DFT results

compound	symmetry	case	measured	method	remark	result
NaV(HPO4)(PO4)	Pc	-	-	r2SCAN+U	without scattering by spins	BTE-calculated LTC along the a axis at 300 K using r2SCAN+U 3.57 W m⁻¹ K⁻¹; lattice thermal conductivity along the b axis at 300 K (BTE, r2SCAN+U) 2.53 W m⁻¹ K⁻¹; r²SCAN+U Boltzmann transport lattice thermal conductivity κ_lat along [001] at 300 K 2.32 W m⁻¹ K⁻¹; maximum directional κL at 300 K from the r2SCAN+U phonon Boltzmann transport equation 3.62 W m⁻¹ K⁻¹; directionally averaged isotopically pure lattice thermal conductivity κ_lat at 300 K from the Boltzmann transport equation with r²SCAN+U 2.63 W m⁻¹ K⁻¹
Ag2P3	C2/m	-	-	r2SCAN	-	compression modulus 75 GPa
NbCoSi	Pnma	-	-	r2SCAN	-	crystal density 7.56 g/cm^3; energy above the convex hull of competing phases -91 meV per atom; cohesive energy 5.95 eV/atom; Fermi-level density of states 0.25 per eV per atom
Cs2AgNbTe4	Fddd	(001) surface	-	r2SCAN+rVV10	-	ionization potential (IP) 4.4 eV
Nd3BiO4Cl4	Pmm2	-	-	HSE06	4f moments left out	net magnetic moment μ 0.0 Bohr magnetons per atom
Li2PbSiS4	I-42m	-	band gap = 2.51 eV (tetragonal)	HSE06	-	computed band gap 3.0 eV
CaGeSe2	Pm	-	-	r2SCAN+rVV10	-	compression modulus 43 GPa
In5PbSb3Te	P1	-	-	r2SCAN+rVV10	-	net magnetic moment μ 0.0 Bohr magnetons per atom
Zr2N	P4_2/mnm	-	-	phonons alone in r2SCAN, at 300 K	-	electron MFP at 300 K (r²SCAN, incl. SOC correction if any) 5.8 nm; resistivity due to electron-phonon scattering at 300 K 27.26 uOhm cm
antifluorite Mg2Ge	-	-	band gap = 0.54 eV (antifluorite, 298 K)	an optimally tuned hybrid with spin-orbit coupling	-	computed band gap 0.5 eV
PbTi3O7	P21/m	-	-	r2SCAN with the gap of HSE06, with independent particles	-	largest principal refractive index in the long-wavelength limit 2.37; oscillator energy in the single-oscillator model of refractive index dispersion 7.0 eV
BiMg2O2(PO4)	Cmcm	-	-	r2SCAN	-	computed band gap 4.3 eV
GeBrF3	Cmc2_1	(201) slab	-	r2SCAN+rVV10	-	γ_surf 0.1 J/m^2
MgBeTe2	I-42d	temperature: 100	-	r2SCAN+rVV10	-	c-axis κ_lat at 100 K from first-principles Boltzmann transport (r²SCAN) 52.28 W m⁻¹ K⁻¹
rock-salt LaO	-	-	resistivity = 270 μΩ cm (NaCl type, 300 K)	phonons alone in r2SCAN, at 300 K	-	electron MFP at 300 K (r²SCAN, incl. SOC correction if any) 2.9 nm; resistivity due to electron-phonon scattering at 300 K 32.19 uOhm cm
Li3PaO4	I4/mmm	temperature: 50	-	HSE06	-	component of the lattice thermal conductivity tensor along c at 50 K (DFT-HSE06, BTE) 3.11 W m⁻¹ K⁻¹